r²SCAN with HSE06 band edges + a polaron self-interaction correction gives Be$_{Zn}$ in tetragonal O$_4$SnZn$_2$ (space group #91) (lattice site of multiplicity 4 and Wyckoff letter a, bonded to 6 O, bond lengths averaging 2.13 Å) (remark: the host's gap may be too narrow) a (1+/0) donor level above the valence band of 0.65 eV and a (1+/0) donor level below the conduction band of 2.62 eV.
DD-RSH-CAM gives Mn on Hf's site in HfZrO4 (space group P-1) (an ordered alloy) (remark: less sure for a partly filled d or f shell; this method missed its lab check) a (1+/0) donor level above the valence band of 1.43 eV, a (1+/0) donor level below the conduction band of 5.10 eV, a (0/1-) acceptor level above the valence band of 1.77 eV, a (0/1-) acceptor level below the conduction band of 4.76 eV, a (1-/2-) double acceptor level above the valence band of 2.98 eV and a (1-/2-) double acceptor level below the conduction band of 3.54 eV.
HISS gives the (Mg$_{Si}$–Li$_{i}$) defect complex in quartz (O$_2$Si) (space group #154) (N↑ − N↓ equivalent to 2 μB at q = +1 and 1 μB at q = 0) (remark: the spin is unsure; this method missed its lab check) a (1+/0) donor level above the valence band of 1.79 eV and a (1+/0) donor level below the conduction band of 7.18 eV.
hybrid DFT (HSE06) gives the (N$_{O}$–Va$_{O}$) defect complex in hafnon (HfO$_4$Si) (most favourable atomic arrangement for each defect charge) (remark: its two charges lie on unlike sites or axes; not checked against measurements) a (1+/1-) transition level above the valence band of 3.78 eV, a pressure coefficient of ε(+1/-1) − E$_V$ of -10 meV/GPa and a pressure derivative of the (+1/-1) level depth below the conduction-band minimum of 34 meV/GPa.
DFT (r2SCAN) gives Cu$_{i}$ in zinc-blende GeSi (space group #216) (ordered-alloy cell, N↑ − N↓ equivalent to 0 μB with defect charge +1 and 1 μB with defect charge 0) (remark: this method missed its lab check) a (1+/0) donor level above the valence band of 0.56 eV and a (1+/0) donor level below the conduction band of 0.21 eV.
hybrid DFT (HSE06) gives Ag$_{In}$ in bixbyite In$_2$O$_3$ (In site type: 6 × O at mean 2.18 Å, spin polarization 1 μB at q = +1 and 0 μB at q = 0, metastable minimum used for q = 0) a (1+/0) donor level above the valence band of 1.08 eV and a (1+/0) donor level below the conduction band of 1.52 eV.
DD-r²SCAN predicts that N$_{O}$ in corundum (Al$_2$O$_3$) (N↑ − N↓ equivalent to 1 μB at q = +4 and 0 μB at q = +3) (remark: it has rearranged away from the named sites; the same atoms are lower as another defect; an unsure charge correction) has a (4+/3+) transition level above the valence band of 1.28 eV and a (4+/3+) transition level below the conduction band of 8.87 eV.
DD-r²SCAN gives Ru$_{Ti}$ in rutile O$_2$Ti (N↑ − N↓ equivalent to 1 μB at q = +3 and 2 μB at q = +2) (remark: depends on the cell's size; the host itself traps this carrier about as well) a (3+/2+) triple donor level above the valence band of 0.42 eV and a (3+/2+) triple donor level below the conduction band of 3.05 eV.
G0W0 from r²SCAN + r²SCAN+rVV10 relaxation energies predicts that Cd$_{Ge}$ in alpha-GeSe (space group #62) (remark: a charge may not be stable; not converged with the cell's size; not checked against measurements) has a (0/1-) acceptor level above the valence band of 1.18 eV and a (1-/2-) double acceptor level above the valence band of 1.29 eV.
HSEsol predicts that the (Li$_{Mg}$–Sc$_{Mg}$) defect complex in MgO (most favourable atomic arrangement for each defect charge) (remark: one charge would lose its carrier to a band; not checked against measurements) has a (1+/0) donor level above the valence band of -0.04 eV, a pressure coefficient of ε(+1/0) − E$_V$ of -8 meV/GPa and a pressure derivative of the (+1/0) level depth below the conduction-band minimum of 71 meV/GPa.
r²SCAN with HSE06 band edges predicts that Re$_{Y}$ in rhombohedral FOY (remark: spin-orbit coupling matters here, and is left out; less sure for a partly filled d or f shell; the host's gap may be too narrow) has a (1-/2-) double acceptor level above the valence band of 5.43 eV, a (1-/2-) double acceptor level below the conduction band of 1.21 eV, a (2-/3-) triple acceptor level above the valence band of 5.80 eV and a (2-/3-) triple acceptor level below the conduction band of 0.84 eV.
r²SCAN with HSE06 band edges gives C$_{F}$ in fluorite CaF$_2$ (remark: an unsure finite-size correction; the host's gap may be too narrow) a (5+/3+) transition level above the valence band of 2.30 eV, a (5+/3+) transition level below the conduction band of 7.14 eV, a (3+/2+) triple donor level above the valence band of 3.24 eV and a (3+/2+) triple donor level below the conduction band of 6.21 eV.
DD-RSH-CAM gives Se$_{O}$ in tetragonal perovskite O$_3$PbTi (at the 1b Wyckoff position with 1 Ti nearest neighbours, average distance 1.76 Å) (remark: an unsure finite-size correction) a (6+/1+) transition level above the valence band of 0.90 eV and a (6+/1+) transition level below the conduction band of 2.96 eV.
DD-r²SCAN predicts that the (Y$_{La}$–Zr$_{La}$) defect complex in A-La$_2$O$_3$ (most favourable atomic arrangement for each defect charge) (remark: its two charges lie on unlike sites or axes; not checked against measurements) has a (1+/1-) transition level above the valence band of 5.29 eV, a pressure coefficient of ε(+1/-1) − E$_V$ of 11 meV/GPa and a pressure derivative of the (+1/-1) level depth below the conduction-band minimum of -8 meV/GPa.
r²SCAN with HSE06 band edges predicts that interstitial C in zinc-blende ZnS (space group F-43m) (remark: a lower state may be missing; the host's gap may be too narrow) has a (1+/0) donor level above the valence band of 1.38 eV, a (1+/0) donor level below the conduction band of 1.99 eV, a (0/1-) acceptor level above the valence band of 2.62 eV, a (0/1-) acceptor level below the conduction band of 0.76 eV, a (1-/2-) double acceptor level above the valence band of 3.06 eV and a (1-/2-) double acceptor level below the conduction band of 0.32 eV.
r²SCAN with HSE06 band edges predicts that W$_{i}$ in tetragonal AlInP$_2$ (space group #115) (remark: a lower state may be missing; spin-orbit coupling matters here, and is left out; less sure for a partly filled d or f shell) has a (2+/1+) double donor level above the valence band of 0.73 eV, a (2+/1+) double donor level below the conduction band of 1.54 eV, a (1+/0) donor level above the valence band of 1.24 eV and a (1+/0) donor level below the conduction band of 1.02 eV.